Computed values

| formula | space group | method | result |
|---|---|---|---|
| SnIn4Pd3Ba2 | P-4m2 | r2SCAN meta-GGA | mean Bader basin volume (Ba) 27.4 Å³; mean Bader basin volume (Pd) 26.2 Å³; mean Bader basin volume (In) 24.0 Å³; mean Bader basin volume (Sn) 28.7 Å³ |
| Sr2Rh2ZnIn | Ibam | r2SCAN meta-GGA | mean Bader basin volume (Sr) 21.3 Å³; mean Bader basin volume (Rh) 31.9 Å³; mean Bader basin volume (Zn) 15.8 Å³; mean Bader basin volume (In) 20.6 Å³ |
| AgInH2P2O8 | P21/c | r2SCAN meta-GGA | mean Bader basin volume (Ag) 20.9 Å³; mean Bader basin volume (In) 11.4 Å³; mean Bader basin volume (H) 1.4 Å³; mean Bader basin volume (P) 2.8 Å³; mean Bader basin volume (O) 15.0 Å³ |
| Mg4ZnIn5 | P4/mmm | r2SCAN meta-GGA | mean Bader basin volume (Mg) 8.3 Å³; mean Bader basin volume (Zn) 18.3 Å³; mean Bader basin volume (In) 34.1 Å³ |
| RhGeSb | P21/c | r2SCAN meta-GGA | mean Bader basin volume (Rh) 18.7 Å³; mean Bader basin volume (Ge) 17.5 Å³; mean Bader basin volume (Sb) 23.5 Å³ |
| Zn2Pt3Sc | P4/mmm | r2SCAN meta-GGA | mean Bader basin volume (Sc) 9.8 Å³; mean Bader basin volume (Pt) 20.2 Å³; mean Bader basin volume (Zn) 10.2 Å³ |
| UCaRbBr6 | P-31c | r2SCAN+U | mean Bader basin volume (Rb) 30.8 Å³; mean Bader basin volume (Ca) 13.9 Å³; mean Bader basin volume (U) 23.0 Å³; mean Bader basin volume (Br) 45.1 Å³ |
| Y3Co7Ni2 | R-3m | r2SCAN meta-GGA | mean Bader basin volume (Y) 14.3 Å³; mean Bader basin volume (Co) 14.8 Å³; mean Bader basin volume (Ni) 13.6 Å³ |
| AlGaMgGe | R3m | r2SCAN meta-GGA | mean Bader basin volume (Mg) 7.4 Å³; mean Bader basin volume (Ga) 29.9 Å³; mean Bader basin volume (Al) 10.9 Å³; mean Bader basin volume (Ge) 33.8 Å³ |
| Zn2IrY8 | C2/m | r2SCAN meta-GGA | mean Bader basin volume (Y) 21.7 Å³; mean Bader basin volume (Ir) 45.0 Å³; mean Bader basin volume (Zn) 37.3 Å³ |
| Mg2AuZn3 | Fmmm | r2SCAN meta-GGA | mean Bader basin volume (Mg) 6.1 Å³; mean Bader basin volume (Au) 29.4 Å³; mean Bader basin volume (Zn) 19.6 Å³ |
| MnAl6Si2 | P-62m | r2SCAN meta-GGA | mean Bader basin volume (Mn) 26.5 Å³; mean Bader basin volume (Al) 9.4 Å³; mean Bader basin volume (Si) 28.0 Å³ |
| CrB2O4 | C2/c | r2SCAN+U | mean Bader basin volume (Cr) 10.1 Å³; mean Bader basin volume (B) 1.2 Å³; mean Bader basin volume (O) 11.5 Å³ |
| C16H26NiO2S4 | P-1 | r2SCAN+rVV10 | mean Bader basin volume (Ni) 13.3 Å³; mean Bader basin volume (H) 6.7 Å³; mean Bader basin volume (C) 8.1 Å³; mean Bader basin volume (O) 14.4 Å³; mean Bader basin volume (S) 27.1 Å³ |
| MoIrPt | Imm2 | r2SCAN meta-GGA | mean Bader basin volume (Mo) 12.3 Å³; mean Bader basin volume (Ir) 16.1 Å³; mean Bader basin volume (Pt) 16.2 Å³ |
| Cu2PdTi | Pmmn | r2SCAN meta-GGA | mean Bader basin volume (Ti) 9.6 Å³; mean Bader basin volume (Pd) 17.7 Å³; mean Bader basin volume (Cu) 13.1 Å³ |
| YRuF6 | C2/m | r2SCAN meta-GGA | mean Bader basin volume (Y) 12.6 Å³; mean Bader basin volume (Ru) 12.4 Å³; mean Bader basin volume (F) 16.3 Å³ |
| BiSr4Te2Br | I4/mmm | r2SCAN+rVV10 | mean Bader basin volume (Sr) 21.2 Å³; mean Bader basin volume (Bi) 59.0 Å³; mean Bader basin volume (Te) 54.0 Å³; mean Bader basin volume (Br) 42.4 Å³ |
| Mn2LiRb3Cl8 | P-3m1 | r2SCAN+U+rVV10 | mean Bader basin volume (Rb) 28.9 Å³; mean Bader basin volume (Li) 3.6 Å³; mean Bader basin volume (Mn) 13.8 Å³; mean Bader basin volume (Cl) 34.7 Å³ |
| Nb3S4 | P63/m | r2SCAN meta-GGA | mean Bader basin volume (Nb) 13.2 Å³; mean Bader basin volume (S) 22.4 Å³ |
| AlCu2Ca6 | Immm | r2SCAN meta-GGA | mean Bader basin volume (Ca) 18.8 Å³; mean Bader basin volume (Cu) 37.6 Å³; mean Bader basin volume (Al) 60.8 Å³ |
| Ca3Mn(SO4)2(OH)6·3H2O | P63/mmc | r2SCAN+U | mean Bader basin volume (Ca) 11.8 Å³; mean Bader basin volume (Mn) 6.7 Å³; mean Bader basin volume (H) 1.9 Å³; mean Bader basin volume (S) 3.5 Å³; mean Bader basin volume (O) 15.6 Å³ |
| C13H12N4O4 | P21 | r2SCAN+rVV10 | mean Bader basin volume (C) 9.6 Å³; mean Bader basin volume (H) 5.8 Å³; mean Bader basin volume (O) 16.1 Å³; mean Bader basin volume (N) 11.0 Å³ |
| Al2BiSe4 | P4/nnc | r2SCAN+rVV10 | mean Bader basin volume (Bi) 29.4 Å³; mean Bader basin volume (Al) 6.1 Å³; mean Bader basin volume (Se) 36.2 Å³ |
| LiRb2GeI5 | Cmc21 | r2SCAN+rVV10 | mean Bader basin volume (Rb) 29.3 Å³; mean Bader basin volume (Li) 4.1 Å³; mean Bader basin volume (Ge) 20.3 Å³; mean Bader basin volume (I) 53.0 Å³ |
| UI2Cl | Cmcm | r2SCAN+rVV10 | mean Bader basin volume (U) 22.4 Å³; mean Bader basin volume (I) 43.0 Å³; mean Bader basin volume (Cl) 31.3 Å³ |
| CoNi4Pt3 | C2/m | r2SCAN meta-GGA | mean Bader basin volume (Co) 10.5 Å³; mean Bader basin volume (Ni) 10.8 Å³; mean Bader basin volume (Pt) 16.1 Å³ |
| C10H8N14O10 | P-1 | r2SCAN+rVV10 | mean Bader basin volume (C) 7.3 Å³; mean Bader basin volume (H) 3.4 Å³; mean Bader basin volume (O) 15.1 Å³; mean Bader basin volume (N) 11.9 Å³ |
| Sn6V6Y | P6/mmm | r2SCAN meta-GGA | mean Bader basin volume (Y) 15.4 Å³; mean Bader basin volume (V) 13.1 Å³; mean Bader basin volume (Sn) 24.3 Å³ |
| ordered Hf0.75Ti0.25Pt | Pm | r2SCAN meta-GGA | mean Bader basin volume (Hf) 13.1 Å³; mean Bader basin volume (Ti) 10.1 Å³; mean Bader basin volume (Pt) 23.8 Å³ |
| Cs2AlN5O15 | P3121 | r2SCAN meta-GGA | mean Bader basin volume (Cs) 36.0 Å³; mean Bader basin volume (Al) 3.3 Å³; mean Bader basin volume (N) 6.0 Å³; mean Bader basin volume (O) 15.8 Å³ |
| dibarium trisilicate | P21/c | r2SCAN meta-GGA | mean Bader basin volume (Ba) 25.7 Å³; mean Bader basin volume (Si) 2.8 Å³; mean Bader basin volume (O) 18.0 Å³ |